Calculated properties

glassy InGaZnO₄, O atom (bonded to 2 In and 2 Zn; 3.04 Å from the defect) at an O vacancy holding one H (charge +1; as H on metal; the missing O was bonded to 1 In and 2 Ga; nearest metals Ga at 1.9 Å, Ga at 2.1 Å, In at 2.3 Å, Zn at 2.8 Å and Zn at 3.1 Å) / HSE06 on r²SCAN geometries (remark: such values missed their lab check; a learned potential made the glass; includes a lasting rearrangement of the glass) / ¹⁷O quadrupolar coupling constant C_Q: 1.72 MHz